Computed values

| compound | case | method | remark | Δ(E_vac − E_VBM) relative to the bare film (bulk VBM, mean of the two faces) [eV] |
|---|---|---|---|---|
| unsupported monoclinic θ-Al2O3(001) film (C2/m, 6 cation layers) | 2×1 slab with HF adsorbed on both sides, 3 per 34 Å² on each, indexed to a 11.8 × 2.9 × 5.6 Å cell | one-shot HSE06 on r2SCAN+rVV10 orbitals and geometries | not checked against measurements; some molecules are loosely bound and turn easily; sensitive to the arrangement of H | -1.62 |
| vacuum-separated ZrO2 (101) slab containing 8 cation planes and constructed from the non-centrosymmetric orthorhombic structure (space group Pca2_1) | polar axis [001], NH occupying surface O sites at a coverage of 1 per 37 Å² on each face | one-shot HSE06 on r2SCAN+rVV10 orbitals and geometries | not checked against measurements; the bare film is only metastable; it may have no barrier to the lower form; sensitive to the arrangement of H; only metastable | -0.59 |
| vacuum-separated HfO2 (011) slab containing 8 cation planes and constructed from the non-centrosymmetric orthorhombic structure (space group Pca2_1) | polar axis ∥ c, H2O adsorbed on both sides (1 per side per 37 Å² cell), the positive side losing 1 H⁺ per cell to the negative side | one-shot HSE06 on r2SCAN+rVV10 orbitals and geometries | not checked against measurements; the bare film is only metastable; sensitive to the arrangement of H | 0.96 |
| a free-standing (010) film of 6 cation layers cut from polar orthorhombic (Pca21) Hf0.5Zr0.5O2 | polar axis c, Hf and Zr in alternate planes, with 2 HCl taken up on each face per 27 Å² cell | r2SCAN+rVV10 | not checked against measurements; the bare film is only metastable; sensitive to the arrangement of H | 1.01 |